When the Nb$_\text{Si}$ defect in low quartz (SiO$_{2}$) (spin state with total moment 1 μB for defect charge 0 and 2 μB for defect charge -1) is calculated with r2SCAN + one-dimensional multiphonon theory with HSE06 coupling (remark: from an extrapolated curve; other routes probably dominate; such values missed their lab check badly, and real capture can be far faster), the direct multiphonon capture cross-section at 300 K (electron capture at charge 0) is 1.3e-19 cm².
When the N$_\text{O}$ defect in InGaZnO$_{4}$ (P2/m, #10) (cation-ordered structure, O site coordinated by 2 Ga + 2 Zn (mean distance 1.99 Å), total magnetic moment 2 μB for q = +3 and 1 μB for q = +2) is calculated with DD-r2SCAN + one-dimensional multiphonon theory with HSE06 coupling (remark: one charge is never the lowest (negative U); the spin is unsure; an unsure charge correction; the repulsion is overstated; such values missed their lab check badly, and real capture can be far faster), the direct multiphonon capture cross-section at 300 K (hole capture at charge +2) is 8.2e-22 cm².